Simulation summary

| Crystal | Space group | Theory | Remark | Minimum optical phonon frequency ω$_{min}$ at the Γ point (imaginary modes negative) [cm^-1] |
|---|---|---|---|---|
| Fe$_{2}$C | I4/mcm | GGA-PBEsol | - | 109.7 |
| NaInO$_{2}$ | I$\bar{4}$2d | HISS | doubtful: it relaxed to a cell whose proportions differ from the given one's by over 8% | 151.1 |